VASP (mBJ) gives SiC (3C polytype, 20 µm layer, dopant conc. 4E+15 cm⁻³) (remark: an upper limit) a log10 tunnel current at BV of -20 A/cm².
Quantum ESPRESSO (PBE) predicts that BP (3C polytype, 6 µm layer, dopant conc. 2E+15 cm⁻³) (remark: an upper limit) has a log10 tunnel current at BV of -20 A/cm².
VASP (PBE) gives a 1.15-micrometre layer of Al$_3$InP$_4$ containing 1 × 10¹⁵ dopant atoms per cubic centimetre (remark: an upper limit) a log10 tunnel current at BV of -20 A/cm².
VASP (PBE) predicts that 10 µm of 3C-BN, doped to 5e16 cm⁻³ (remark: an upper limit) has a log10 tunnel current at BV of -20 A/cm².